DFT results

zincblende carborundum, ruthenium interstitial migration, path: the lowest for long-range travel, charge +2; r2SCAN (remark: not checked against measurements); migration barrier: 3.15 eV
hexagonal La2O3 [P-3m1], Zr migration by the interstitial mechanism, path: the lowest for long-range travel within one plane, charge +4; HSE06 (remark: not checked against measurements); migration barrier: 1.28 eV; activation volume for migration (positive when the barrier increases with pressure): 5.4 Å³; slope of migration energy vs. tensile biaxial strain in the (001) plane: -101 meV/%; min. dE_m/dε over orientations (uniaxial stress ∥ [100], tensile ε > 0): -57 meV/%; upper limit over orientations of the slope of hopping barrier versus tensile strain, uniaxial loading along [100]: 15 meV/%
Ni vacancy on Ni-terminated δ-Ni2Si(100), ideal surface with the energetically preferred termination; r2SCAN (remark: this method missed its lab check on pure metals' adatoms; a lower path may exist); migration barrier across [010]: 2.04 eV; activation energy Q for diffusion transverse to [010], formation plus migration, at exact stoichiometry and 300 °C: 2.20 eV
tantalum(IV) carbide (TaC) [Fm-3m], lithium interstitial migration; r2SCAN (remark: not checked against measurements); barrier to long-range 3D migration: 1.84 eV; solution energy at the highest saddle point, relative to bulk Li: 6.27 eV
V_Si on the Si-terminated (100) surface of FeB-type TiSi, ideal surface with the energetically preferred termination; RPBE (remark: the same calculation in r2SCAN missed its lab check on pure metals' adatoms; its lowest form is 2 × Si vacancy plus Si adatom; may not be converged with the cell's size; uses lower magnetic states in which it wasn't relaxed; this ideal face wouldn't be stable in equilibrium); migration barrier along [010]: 1.30 eV; ΔE$_{mig}$ (∥ [010], relative to lowest metastable state on path): 1.23 eV
diffusion of the Cu self-interstitial in bulk θ-CuAl2; rev-vdW-DF2 (remark: the same calculation in r2SCAN missed its lab check); migration energy: 0.59 eV
diffusion of the Ru vacancy along the coincidence interface of RuAl(110) with Ti(0001), near-coincidence match 10:18, rotated through 5.3°, Ti layer strained in plane by -2.2% and -4.2%; PBEsol (remark: the same calculation in r2SCAN missed its lab check; an idealized interface); migration barrier along [001]: 2.53 eV; migration barrier along [1-10]: 2.16 eV; lowest-direction migration energy relative to bulk: -0.03 eV; migration barrier in the easiest direction minus the bulk's, plus the segregation energy: -0.21 eV
diffusion of the As interstitial or interstitialcy along the Σ5 (310)[001] symmetric tilt grain boundary in diamond-cubic Si, net charge 0 e; HSE06 (remark: not checked against measurements); migration barrier along [001]: 0.88 eV; migration barrier along [1-30]: 0.75 eV; lowest-direction migration energy relative to bulk: 0.57 eV; migration barrier in the easiest direction minus the bulk's, plus the segregation energy: -0.95 eV
diffusion of the interstitial C along the Σ3 (112)[1-10] symmetric tilt grain boundary in CsCl-type RuAl; r2SCAN (remark: not checked against measurements); migration barrier along [1-10]: 2.22 eV; migration barrier along [11-1]: 2.83 eV; lowest-direction migration energy relative to bulk: 0.50 eV; migration barrier in the easiest direction minus the bulk's, plus the segregation energy: -0.88 eV
iridium (Ir), vacancy-mediated silver diffusion on the iridium sublattice, path: the lowest for long-range travel; RPBE; migration barrier: 2.53 eV
Si adatom on the Si-terminated (10-12) surface of C40 VSi$_{2}$, ideal surface with the energetically preferred termination; PBEsol (remark: the same calculation in r2SCAN missed its lab check on pure metals' adatoms; a lower path may exist; uses lower magnetic states in which it wasn't relaxed; this ideal face wouldn't be stable in equilibrium); migration barrier across [010]: 1.17 eV; E$_{TS}$ − E(lowest metastable state) on the migration path across [010]: 1.17 eV
hafnium monosilicide (HfSi) [Pnma], V_Hf-V_Si divacancy; r2SCAN (remark: this method missed its lab check on diffusion in compounds; a lower path may exist); energy barrier for migration in the a direction, E$_{m}$: 2.26 eV; sum of defect formation energy and migration barrier along a, stoichiometric crystal at 300 °C: 6.08 eV; migration energy along the c axis: 2.27 eV; activation energy for diffusion along c (formation + migration), stoichiometric crystal at 300 °C: 6.10 eV
tantalum(III) nitride (TaN) [P-6m2], vacancy-assisted copper migration, substitutional on the Ta site, paired with V_Ta; HSE06 on r2SCAN geometries (remark: not checked against measurements; a hybrid on so coarse a k-mesh is unreliable in a metal; activation energies built on it missed their lab check); barrier to migration parallel to the (001) plane: 3.00 eV
MoN [Pnma], Co migration by the interstitial mechanism, axes b < c < a; PBEsol on r2SCAN geometries (remark: not checked against measurements; the perfect host can distort, which makes this less sure); migration energy along [010]: 3.40 eV; barrier to long-range 3D migration: 3.82 eV; solution energy at the highest saddle point, relative to bulk Co: 6.82 eV
atomic Al adsorbed on the Al-terminated (101) surface of Al$_{3}$V (Strukturbericht D0_22), ideal surface with the energetically preferred termination; RPBE (remark: the same calculation in r2SCAN missed its lab check on pure metals' adatoms; this ideal face wouldn't be stable in equilibrium); migration barrier along [010]: 0.80 eV; migration barrier across [010]: 1.14 eV
diffusion of the Si vacancy in bulk fluorite NiSi2; RPBE (remark: not checked against measurements); migration energy: 1.20 eV